Within LAK on r²SCAN geometries, an O atom (bonded to 3 In and 1 Ga; 3.21 Å from the defect) at an O vacancy holding one H (charge -1; as H on metal; the missing O was bonded to 3 In and 1 Ga; nearest metals Ga at 1.9 Å, In at 2.6 Å, In at 2.7 Å, In at 3.1 Å and Ga at 3.2 Å) in amorphous InGaZnO4 of low density (5.53 g/cm³) (remark: such values missed their lab check; a learned potential made the glass; metals trap two of the electrons, and in HSE06 such forms are almost never as stable as charge +1; includes a lasting rearrangement of the glass; the sign means little, as η is near 1) is found to have a C_Q(¹⁷O) of 1.78 MHz.